First-principles data

compound  space group  case  method  remark  result
fivefold-coordinated site on ScF3(100)  -  reaction Sc* + 3 F* + SiBr4(g) → Sc vacancy + ScF2Br(g) + SiFBr3(g) at a top Sc atom (originally bonded to 5 F), 1.62 nm² cell  r2SCAN+rVV10  this method missed its lab check on which materials etch; the vacancy's form may be peculiar to r2SCAN+rVV10  overall reaction energy per removed atom 4.92 eV
Si(100)-(2×1), with one Cl on each dimer atom  -  etch step (*Ge)2(*SiCl)SiCl + Cl(g) → (*Ge)2SiCl2 + *SiCl• (Cl• breaking the Si-Si dimer bond; Ge in place of two of the site's Si neighbours), 1.18 nm² cell  r2SCAN+rVV10  other bonds change too  product-state length of the new Si-Cl bond 2.07 Å
hydrogenated amorphous silicon nitride (SiN:H) with 20% H (modelled as Si44N62H26)  -  reaction Si-H + CH3OH → Si-OCH3 + H2 of one molecule with one Si-H bond, at one 1.47 Å bond picked as typical, with the attacked Si bonded to H at 1.47, N at 1.69, N at 1.70 and N at 1.71 Å, and the leaving H to 1 Si  PBE0-D3(BJ) on r2SCAN+rVV10 geometries  not checked against measurements; the glass is a bond-switching model  energy of the pre-reaction complex relative to the gas-phase molecule and the bare glass -0.93 eV
an O vacancy with added H near the interface of amorphous SiO2 on amorphous InGaZnO4 (model 2)  -  5.7 Å into the amorphous SiO2 from interface 2  hybrid DFT (HSE06)  one site in one model  net spin moment, q = -1 0.00 μ_B; nearest-neighbor distance of the H atom, to Si, charge state -1 1.466 Å; IAO charge on the hydrogen atom (q = -1) -0.16 e
cyclo[CCCH2CH2CCHCH2CH]* → cyclo[CCCH2CH2CCCH2CH]* + H* on Rh(211)  -  -  harmonic transition-state theory on rev-vdW-DF2  this method missed its lab check on barriers  lg(k_fwd/s⁻¹) at 200 °C 11.2; lg(k_fwd/s⁻¹) at 300 °C 11.5; lg(k_fwd/s⁻¹) at 400 °C 11.7; lg(k_rev/s⁻¹) at 300 °C, site-normalised, unit coverages 4.7
aqueous-phase F⁻ attack that cleaves the Si–N bond of the SiN_x model cluster SiF3-NHSiH3  -  no further explicit waters, etchant at 1 mol/L, associative path  DLPNO-CCSD(T)/CBS//B3LYP-D4 plus ωB97M-V/SMD solvation  this method missed its lab check; rough, as its top isn't a saddle; with so few waters the separated reactants lie too high, so the etchant seems too reactive; ωB97M-V's Si-N barriers are far below those from measured etch rates  ΔG‡(25 °C, largest rise from reactants or any earlier minimum) 210.7 kJ mol⁻¹; log10(k_Eyring/s⁻¹) per bond at 25 °C with 1 mol/L etchant -24.1
S substituting for Si at the coincidence interface of Si-terminated CoSi2(111) with two sheets of graphene  -  one solute atom per 1.10 nm², matched at 3:7 surface cells, rotated by 10.9°, graphene strained by 0.1% and 0.1%  rev-vdW-DF2  the same calculation in r2SCAN missed its lab check; an idealized interface, with no sites tried inside the graphene  solute-induced change in the work of separation per solute atom in the Rice-Wang model, solute on the CoSi2 side after fracture (negative = embrittling) 0.00 eV
the second transition state in the aqueous cleavage of the Ge-H bond of GeH(GeH3)2-H (a cluster model of germanium) by OH⁻ with N(CH3)4⁺  -  3 further explicit waters, etchant at 1 mol/L, its parts already together, direct path with no adduct; at this point: H transfer  B3LYP-D4/C-PCM  -  interatomic distance r(Ge-H) for the bond to the departing group 3.388 Å; imaginary frequency magnitude 1152 cm-1
amorphous InGaZnO4 cooled from the melt at 3 K/ps  -  Zn atom (bonded to 4 O; 3.15 Å from the defect) at interstitial H (charge -1; as a hydroxyl; nearest metals Ga at 2.4 Å, Zn at 2.5 Å, Zn at 2.6 Å, In at 2.7 Å and In at 2.8 Å)  HSE06 on r2SCAN geometries  such values missed their lab check; a learned potential made the glass; metals trap two of the electrons, and in HSE06 such forms are almost never as stable as charge +1; includes a lasting rearrangement of the glass  zinc-67 quadrupolar coupling C_Q -22.2 MHz
one Re atom on freestanding graphene containing a 55-77 Stone-Wales defect  -  -  HSE06+rVV10 on r2SCAN+rVV10 geometries  not checked against measurements  through-plane migration barrier across the sheet from the landing site 3.25 eV
In-Zn-O in the amorphous phase (In:Zn at. ratio 1:5)  -  metal atom (of those within 4 Å) whose 1s level changes most at interstitial H (charge +1)  LAK on r2SCAN geometries  such values missed their lab check; a learned potential made the glass; most sites include a lasting rearrangement of the glass  mean absolute ⁶⁷Zn NQCC (C_Q) across 7 sites where that atom is Zn 21.1 MHz; smallest absolute ⁶⁷Zn quadrupole coupling constant C_Q among 7 sites occupied by Zn 11.5 MHz; ⁶⁷Zn NMR quadrupolar coupling magnitude abs(C_Q), highest of 7 Zn sites 51.2 MHz; site-to-site variation in the absolute ⁶⁷Zn quadrupole coupling constant C_Q (1σ, 7 zinc sites) 13.5 MHz
perovskite-phase CaTiO3  -  stress-free, space group Pnma, pseudocubic axes a ≤ b ≤ c, single domain at 0 K and fixed strain  DFT (LDA)  the same calculation in r2SCAN+rVV10 missed its lab check; functionals disagree over twofold along one direction; the soft mode is very sensitive to the pseudopotentials; r2SCAN+rVV10 overestimates undoped CaTiO3's permittivity  minimum principal static relative permittivity 155; middle eigenvalue of ε_static 187; largest principal component of the total (electronic + ionic) static dielectric tensor 239
Ru(0001) slab with H adatoms in threefold fcc sites at full monolayer coverage  -  C atom (in C6H16N, which has no bond to the surface; bonded to 3 H and C; one of 3 alike) of reacted NEt3 (turned into C6H16N (with H from the slab, with no bond to the surface)), coverage 0.99 per nm²  r2SCAN ΔSCF on r2SCAN+rVV10 geometries  not checked against measurements; other products may be lower  initial-state part of the C 1s shift (relative to C bonded to 3 H and C in gaseous NEt3, after adding the adsorbate-free surface's work function) 2.47 eV
SiO2 glass with six Si atoms per OH group (represented by Si36O75H6)  -  one CO molecule, at one cell's lowest site, centred 3 Å from the nearest atom of the undisturbed glass, closest contact O to O 3.06 Å  rev-vdW-DF2 on r2SCAN+rVV10 geometries  not checked against measurements; the glass is a bond-switching model  energy of solution from the gas phase (negative if energetically favourable) -0.26 eV
gas-phase reaction NH3 + cyclo[OSiH2OSiH2OSiH2] → NH2SiH2OSiH2OSiH2OH  -  second reactant: a molecular model of a siloxane ring of three Si; surface modeled: silica  CCSD(T)//ωB97X-D3(BJ)  not checked against measurements  enthalpic barrier at 298 K from infinitely separated reactants along the singlet reaction path 120.2 kJ mol⁻¹
monoclinic HfO2  P21/c  F on O's site next to interstitial H, charge 0, on the O site with 3 Hf at 2.04 to 2.14 Å  DFT (r2SCAN)  such values missed their lab check, which had only other elements; the frozen core may make Hf's shifts 10 to 20% too large  initial-state chemical shift of the hafnium 4f binding energy for one atom 1.8 Å from the centre of the defect, referenced to the perfect lattice 0.14 eV; initial-state chemical shift of the hafnium 4f binding energy for one atom 2.5 Å from the centre of the defect, referenced to the perfect lattice 0.32 eV; initial-state chemical shift of the hafnium 4f binding energy for one atom 2.6 Å from the centre of the defect, referenced to the perfect lattice 0.30 eV; initial-state chemical shift of the hafnium 4f binding energy for one atom 3.0 Å from the centre of the defect, referenced to the perfect lattice -0.11 eV; initial-state chemical shift of the hafnium 4f binding energy for one atom 3.1 Å from the centre of the defect, referenced to the perfect lattice 0.04 eV; initial-state chemical shift of the hafnium 4f binding energy for one atom 4.7 Å from the centre of the defect, referenced to the perfect lattice -0.24 eV
O-site N at the (11-20) 180° domain boundary in R3c LiNbO3  -  the Y wall, charge -1, defect at (0.625, 0.875, 0.25) of the non-polar parent's rhombohedral cell, one defect per 82 Å² of wall  PBEsol on r2SCAN+rVV10 geometries  not checked against measurements; the two domains differ here, though by symmetry they shouldn't; uncorrected for its images' field, which can attract the wall  defect–domain-wall binding energy (positive = attractive) -0.013 eV; abs(ΔE) between the two domains 0.032 eV
amorphous WO3 with 4.1 OH per nm² (a model of tungsten's native oxide)  -  (cyclopentadienyl)tris(dimethylamido)hafnium adsorbed, 1.46 nm² cell  r2SCAN+rVV10  one patch of a glass that a learned potential made  shortest distance from the molecule's Hf to the surface's O 2.22 Å; shortest distance from the molecule's N to the surface's W 2.15 Å; maximum adsorption-induced Hf–N bond stretching in the molecule 12 %; net Bader charge on the adsorbed molecule 0.34 e
the gas-phase ion-pair formation e⁻ + GeH2(AsH3) → GeH(AsH3)⁺ + H⁻ + e⁻  -  -  ωB97M-V//ωB97X-D3(BJ)  not checked against measurements  thermodynamic energy threshold E_thr at 0 K 8.83 eV
polar orthorhombic (Pca21) HfO2 with Ca on 3.12% of the cation sites and compensating vacancies on 1.56% of the O sites  -  clamped to the polar phase's (111) plane at -3% biaxial strain, in its own lowest orientation, one quasi-random Hf31CaO63 cell  DFT (LDA)  not checked against measurements  energy difference from the polar Pca2_1 film, E − E_film(Pca2_1) -0.5 meV per formula unit
CHC(ads) → C2(ads) + H(ads) on the Ir(211) surface  -  -  r2SCAN+rVV10//rev-vdW-DF2  not checked against measurements  ΔE of reaction with adsorbates at infinite separation 0.09 eV
gaseous ZrOI2⁻  -  doublet, anion of: diiodooxozirconium  ωB97X-D3(BJ)  -  Zr–O separation 1.754 Å; Zr(center)–I(ligand) distance 2.799 Å; I-Zr-I bond angle 129 deg; angle I-Zr-O 115 deg
an isolated pair of neutral Sr and Ru atoms  -  lowest electronic state found, head-on collision, by centre-of-mass energy  scalar-relativistic LDA  not checked against measurements  distance of closest approach at 1000 eV 0.659 Å; distance of closest approach at 3000 eV 0.4691 Å
the gas-phase dissociation InCl2(OH2)⁺ → InCl(OH2) + Cl⁺  -  -  ωB97M-V//ωB97X-D3(BJ)  not checked against measurements  fragmentation energy at 0 K 7.89 eV
vitreous Hf2Si2O5N2  -  reaction Hf-N + NH3 → Hf-NH2 + H-N of one molecule with one Hf-N bond, at one 2.01 Å bond picked for a low transition state and for a low product, with the attacked Hf bonded to 4 O and 2 N, and the leaving N to 2 Si and 1 Hf at angles of 121° and 138° to the bond, with the molecule beside it, before it reacts  r2SCAN+rVV10  a learned potential made the glass; other bonds change too  net charge on the attacked Hf by Bader partitioning 2.54 e; leaving N Bader charge -2.10 e; Bader effective charge of the N atom originating from the molecule -1.32 e; Bader charge on the transferred H atom 0.44 e
protonolysis reaction SiCl4(g) + H2O2(g) → SiCl3OOH(g) + HCl(g)  -  -  transition-state theory with Eckart tunneling on PBE0-D3(BJ)//ωB97X-D3(BJ)  the same calculation in ωB97M-V missed its lab check on rates  log₁₀ of the second-order rate constant (cm³ molecule⁻¹ s⁻¹) in the infinite-pressure limit at 100 °C -27.1; log₁₀ of the second-order rate constant (cm³ molecule⁻¹ s⁻¹) in the infinite-pressure limit at 200 °C -24.3; log₁₀ of the second-order rate constant (cm³ molecule⁻¹ s⁻¹) in the infinite-pressure limit at 300 °C -22.4; log₁₀ of the second-order rate constant (cm³ molecule⁻¹ s⁻¹) in the infinite-pressure limit at 400 °C -21.1
cluster of 3 Ir atoms on TiN(111) where the next N layer is replaced in full by NH  -  lowest heaped or upright form  r2SCAN+rVV10  an idealized termination  minimum intra-cluster Ir-Ir bond length 2.33 Å; shortest adsorbate–N(surface) distance 2.03 Å; Bader net charge on the supported cluster (positive = electron-deficient) 0.11 e; net Hirshfeld spin moment of the cluster 2.7 μ_B; adhesion energy of the cluster to the support, without cluster relaxation energy (positive = attractive) 3.91 eV
4H-SiC  P63mc  C on Si's site next to interstitial H, 4H polytype, charge -1, Cs symmetry, atom: the defect's C, with 1 H and 3 C as neighbours  DFT (r2SCAN)  -  largest eigenvalue of the on-site force-constant matrix (all other atoms held fixed) 40.7 eV/Å²; middle eigenvalue of the on-site force-constant matrix with all other atoms held fixed 22.5 eV/Å²; lowest eigenvalue of the single-atom Hessian (all other atoms frozen) 22.3 eV/Å²
Ta_2 on clean α-Al2O3(0001)  -  lowest form found, unreacted with the surface  HSE06+D3(BJ)//r2SCAN+rVV10  the same calculation in r2SCAN+rVV10 missed its lab check  Eb/n relative to isolated adatoms (positive = attractive) 0.86 eV; reaction energy for cluster(N) → cluster(N−1) + isolated adatom, all adsorbed 1.71 eV; cohesive energy per atom of the adsorbed cluster, including its bonding to the surface, vs. free atoms (positive = bound) 4.52 eV
NiAl  Pm-3m  in biaxial tension in (111), equal strains in the plane, free along its normal  DFT (r2SCAN)  past the first instability in r2SCAN  min. phonon freq. (10% biaxial strain, small-supercell q-points, excl. Γ acoustic modes, imaginary if < 0) -1.56 THz; min. phonon freq. (16% biaxial strain, small-supercell q-points, excl. Γ acoustic modes, imaginary if < 0) -2.95 THz
NbAs  I4_1md  freestanding 1.21 nm thick membrane with (100) surface orientation, made, 7 atomic layers, 300 K, current along [010]  DFT (r2SCAN)  not checked against measurements; magnetic here, unlike the bulk, perhaps spuriously; functionals differ widely on its moments; very sensitive to the Fermi level  Sharvin conductance per unit width with EF shifted by -0.2 eV 5.20 G₀/nm; Sharvin conductance per unit width with EF shifted by -0.1 eV 5.38 G₀/nm; Sharvin conductance per unit width with EF shifted by +0.1 eV 2.60 G₀/nm; Sharvin conductance per unit width with EF shifted by +0.2 eV 2.94 G₀/nm
clean RuAl(110)  -  surface Ru atom (bonded to H, 6 Al and 4 Ru, and to 2 Si of the adsorbate; 0.2 Å above the adsorbate-free surface's top heavy atom) beside reacted trisilylamine (split into H4NSi3 (on Al and Ru) and 5 × H (on Ru)), coverage 1.00 per nm²  PBEsol ΔSCF on r2SCAN+rVV10 geometries  its lab check passed, but had no case like this; its calibration, in a metal, may not carry over; other products may be lower  EB(Ru 3d5/2) (EF = 0, calibrated to one experimental line) 279.17 eV